DFT results

adsorbed Pt monomer at a type-B step (triangular microfacet) on Cu(111) by r2SCAN+rVV10 (remark: the adatom is metastable, as it's lower once it enters or rearranges the surface) -> total-energy difference, adatom at the base of the step minus adatom on the terrace -1.106 eV
single Ir adatom at an Sn-substituted A-type step of Ir(111), with every second edge atom replaced by Sn by RPBE (remark: the adatom is metastable, as it's lower once it enters or rearranges the surface; the added element's arrangement is assumed) -> total-energy difference, adatom at the base of the step minus adatom on the terrace -1.221 eV